Calculated properties

With r²SCAN, we obtain for InAu6Pd5 (#65) a partial DOS of Pd 4d states at EF per eV and Pd atom of 0.41, a partial DOS of Au 5d states at EF per eV and Au atom of 0.13, a partial DOS of In 5s states at EF per eV and In atom of 0.12 and a partial DOS of In 5p states at EF per eV and In atom of 0.35.
Calculations on NiZrC (#189) with r²SCAN yield a partial DOS of Zr 4d states at EF per eV and Zr atom of 0.17, a partial DOS of Ni 3d states at EF per eV and Ni atom of 0.29 and a partial DOS of C 2p states at EF per eV and C atom of 0.10.